[rSCAN] Ga₂SeS (space group R3m), nanosheet, thickness of 3 layers (remark: doubtful): ionization energy = 5.5 eV
[r2SCAN+D4+SOC] In₃GaTe₂Se₂ (space group Pm), nanosheet, thickness of 2 layers (remark: doubtful): ionization energy = 5.5 eV
[HSE06] K3Na2I5 (space group Immm), (010) surface, 13.7 Å film: ionization energy = 6.4 eV
[GAM] Rb₂ZrCl₄Br₂ (space group I4/m), (1 0 1) surface, film thickness 6.0 Å: ionization energy = 6.7 eV
[HSEsol] Ga₃NPAs (space group Imm2), (0 1 0) surface, film thickness 3.7 Å: ionization energy = 5.2 eV
[r2SCAN+rVV10] PbVAsO₆ (space group P312), (112̄0) surface, film thickness 5.0 Å: ionization energy = 8.0 eV
[HSE06] MgCdZnTe3 (space group Imm2), (010) surface, 8.9 Å film: ionization energy = 5.9 eV
[r2SCAN] Hg₂Zn₃S₅ (space group Imm2), (1 0 0) surface, film thickness 5.9 Å: ionization energy = 6.1 eV
[HSE06] RbHgF₂Br (space group P2₁/m), (1 1 0) surface, film thickness 3.9 Å: ionization energy = 7.9 eV
[LDA] Li₂TlCl₃ (space group Immm), (0 1 0) surface, film thickness 5.1 Å: ionization energy = 7.1 eV
[LDA] MgSc₂MnO₆ (space group R3̄), (112̄0) surface, film thickness 10.5 Å: ionization energy = 5.7 eV
[r2SCAN] CaIr₂O₆ (space group P3̄1m), (112̄0) surface, film thickness 7.9 Å: ionization energy = 5.9 eV
[HSE06] Ca3STe2 (space group P-3m1), (11-20) surface, 8.6 Å film: ionization energy = 5.0 eV
[LDA] BeHgZnTe₃ (space group Imm2), (0 1 0) surface, film thickness 4.3 Å: ionization energy = 5.1 eV
[r2SCAN+rVV10] Cs₂ThI₆ (space group P3̄m1), (101̄0) surface, film thickness 21.7 Å: ionization energy = 5.8 eV
[BEEF-vdW] MgLu₂TiO₆ (space group R3̄), (112̄0) surface, film thickness 10.9 Å: ionization energy = 6.4 eV